| Compound | Space group | Functional | Result |
|---|---|---|---|
| Rh2SnSb | Pmc2_1, no. 26 | r2SCAN | root-mean-square Fermi speed ⟨v_F²⟩^(1/2) 7.16 10⁵ m/s |
| Ti2Ta3B6 | Cmmm, no. 65 | r2SCAN | root-mean-square Fermi speed ⟨v_F²⟩^(1/2) 5.55 10⁵ m/s; ωp (E ∥ a) 4.56 eV; ħω_p,b 3.12 eV; c-axis plasma frequency 3.39 eV |
| Nb3C | Pmmn, no. 59 | r2SCAN | root-mean-square Fermi speed ⟨v_F²⟩^(1/2) 4.31 10⁵ m/s |
| CaYZn4 | Immm, no. 71 | r2SCAN | root-mean-square Fermi speed ⟨v_F²⟩^(1/2) 5.92 10⁵ m/s; ωp (E ∥ a) 5.06 eV; ħω_p,b 4.74 eV; c-axis plasma frequency 4.18 eV |
| NbO (niobium(II) oxide) | Pm-3m, no. 221 | r2SCAN | root-mean-square Fermi speed ⟨v_F²⟩^(1/2) 6.18 10⁵ m/s |
| Co2Ge3 | C2/c | r2SCAN | root-mean-square Fermi speed ⟨v_F²⟩^(1/2) 2.14 10⁵ m/s; ωp (E ∥ a) 1.78 eV; ħω_p,b 1.70 eV; c-axis plasma frequency 1.57 eV |
| Hf2ZrN | Immm, no. 71 | r2SCAN | root-mean-square Fermi speed ⟨v_F²⟩^(1/2) 4.17 10⁵ m/s; ωp (E ∥ a) 4.10 eV; ħω_p,b 3.14 eV; c-axis plasma frequency 3.15 eV |
| V3C | Cmcm | r2SCAN | root-mean-square Fermi speed ⟨v_F²⟩^(1/2) 3.80 10⁵ m/s; ωp (E ∥ a) 3.92 eV; ħω_p,b 4.12 eV; c-axis plasma frequency 3.84 eV |
| Li2CuSn | Fm-3m, no. 225 | r2SCAN | root-mean-square Fermi speed ⟨v_F²⟩^(1/2) 10.81 10⁵ m/s; ωp (E ∥ a) 7.51 eV; ħω_p,b 7.51 eV; c-axis plasma frequency 7.51 eV |
| Y2Ni2Ga | Immm, no. 71 | r2SCAN | root-mean-square Fermi speed ⟨v_F²⟩^(1/2) 4.34 10⁵ m/s |
| Zr5Si3N | P63/mcm | r2SCAN | root-mean-square Fermi speed ⟨v_F²⟩^(1/2) 3.68 10⁵ m/s; ωp (E ∥ a) 2.24 eV; ħω_p,b 2.24 eV; c-axis plasma frequency 3.27 eV |
| Ti2W2C3 | C2/m, no. 12 | r2SCAN | root-mean-square Fermi speed ⟨v_F²⟩^(1/2) 4.75 10⁵ m/s; ωp (E ∥ a) 3.64 eV; ħω_p,b 4.53 eV; c-axis plasma frequency 3.89 eV |